Calculated properties

r²SCAN gives a (001)-oriented NdScGe surface in I4/mmm a surface energy of 0.76 J/m2. r²SCAN+rVV10 gives a (110)-oriented Ba$_2$BiGaO$_6$ surface in Fm$\bar{3}$m a surface energy of 1.28 J/m2. r²SCAN gives a (10$\bar{1}$4)-oriented LaAg$_3$AlTa$_3$O$_{12}$ surface in R$\bar{3}$c a surface energy of 0.90 J/m2. r²SCAN+rVV10 predicts that a (001)-oriented Ag$_2$HgGeSe$_2$S$_2$ surface in C2 has a surface energy of 0.42 J/m2. r²SCAN gives the (151) surface of Nb2B3 in Cmcm a surface energy of 2.74 J/m2. r²SCAN+rVV10 gives the (0001) surface of Tl3ScIn2Se6 in P-3m1 a surface energy of 0.34 J/m2. r²SCAN+rVV10 gives a (011) slab of (SF$_6$)(F$_2$) in P$\bar{1}$ a surface energy of 0.10 J/m2. r²SCAN gives the (110) surface of BN in F-43m a surface energy of 2.98 J/m2. r²SCAN predicts that a (101)-oriented YRu$_2$B$_2$ surface in Fddd has a surface energy of 2.10 J/m2. r²SCAN+rVV10 predicts that the (10-11) surface of CaAl2As2 in P63/mmc has a surface energy of 1.04 J/m2. r²SCAN+rVV10 gives a (103)-oriented low-temperature LaIr$_2$Si$_2$ surface a surface energy of 1.84 J/m2. r²SCAN predicts that a (101)-oriented Ir$_6$BeGa$_4$Al surface in P2$_1$ has a surface energy of 1.93 J/m2.